Simulation summary

compound & case & theory & remark & +1/-1 CTL relative to the In0.5Ga0.5As VBM [eV] \\
\hline
near-interface As dangling bond back-bonded to one Al, one Ga and one In in Al2O3/As-terminated In0.5Ga0.5As(001) & 0.8 Å into the In0.5Ga0.5As from interface 2, the lower As-terminated (001) face of In0.5Ga0.5As against Al2O3 & hybrid DFT (HSE06) & one site in one model; the defect moves or rebonds away from this site; this method failed its lab check on Si and SiC & 0.44 \\